DFT results

According to LAK on r2SCAN geometries, a Zn atom (bonded to 4 O; 3.35 Å from the defect) at an O vacancy holding one H (charge -1; as H on metal; the missing O was bonded to 3 Ga; nearest metals Ga at 1.9 Å, Ga at 2.4 Å, Ga at 2.5 Å, Ga at 2.7 Å and Zn at 3.4 Å) in InGaZnO4 (amorphous, quench rate = 3 K/ps) (remark: such values missed their lab check; a learned potential made the glass; it may ionize in a larger cell; metals trap two of the electrons, and in HSE06 such forms are almost never as stable as charge +1) has a C_Q (e²qQ/h) of ⁶⁷Zn of 15.8 MHz.